DFT results

* Sr2In2Si2PN5 [P1]: r2SCAN static relative permittivity 14.4